Task: estimate the DFT (PBE) result for the neutral Va_O defect (3-fold site) in Na2NbSbO6 in R3 (calculated in a cell of 40 atoms).
Answer: largest host-atom relaxation distance 0.525 Å

Q: What does DFT (PBEsol) give for the neutral Th_Ru defect in ThRu2 in I4_1/amd ((001)-oriented, in-plane biaxial strain of +1%, supercell size 24 atoms)?
A: The largest host-atom relaxation distance is 0.170 Å.

Task: estimate the DFT (PBEsol) result for the neutral Va_Ce defect in CeMn2Ge2 in I4/mmm (calculated in a cell of 25 atoms).
Answer: largest host-atom relaxation distance 0.065 Å

Task: estimate the PBE+D3(BJ) result for the neutral Se_i defect in Sb4SeTe5 in P1 (calculated in a cell of 30 atoms).
Answer: largest host-atom relaxation distance 0.970 Å

Task: estimate the DFT (PBEsol) result for the neutral N_i defect in nickel monoboride in Cmcm (calculated in a cell of 24 atoms).
Answer: largest host-atom relaxation distance 0.617 Å

Q: What does DFT (PBEsol) give for a neutral O vacancy (next to 1 Al and 1 Cu) in Cu3In2AlO6 in C2/m (36-atom cell)?
A: The largest host-atom relaxation distance is 0.342 Å.

Q: What does DFT (PBEsol) give for the neutral Va_O defect in O'3-sodium nickelate in C2/m (calculated in a cell of 36 atoms)?
A: The largest host-atom relaxation distance is 0.246 Å.

Q: What does DFT (PBE) give for a neutral Sn interstitial in Ge3Sn in P-4m2 (32-atom cell)?
A: The largest host-atom relaxation distance is 1.717 Å.

Task: estimate the DFT (PBEsol) result for the neutral F_i defect in MgZnO2 in P3m1 (calculated in a cell of 36 atoms).
Answer: largest host-atom relaxation distance 0.195 Å

Q: What does PBE+D3(BJ) give for the neutral Li_i defect in Sb2SeTe2 in R3m (calculated in a cell of 35 atoms)?
A: The largest host-atom relaxation distance is 0.315 Å.

Task: estimate the DFT (PBE) result for a neutral Al-on-Sc antisite in ScAlCS in Pmm2 (32-atom cell).
Answer: largest host-atom relaxation distance 0.129 Å

Q: What does DFT (r2SCAN) give for a neutral Sn-on-Si antisite in GeSiCSn in P63mc (32-atom cell)?
A: The largest host-atom relaxation distance is 0.198 Å.